Computed values

Within DD-r²SCAN, the Al_Hf defect in monoclinic HfO2 [P2_1/c] (N↑ − N↓ equivalent to 2 μB at q = +1 and 1 μB at q = 0) (remark: the same atoms are lower as another defect; the host also self-traps holes; from an extrapolated curve; such barriers missed their lab check, and real ones can be far lower) is found to have a classical capture barrier from the configuration-coordinate curves (hole capture at charge 0) of 0.01 eV and a Marcus capture barrier (hole capture at charge 0) of 0.01 eV.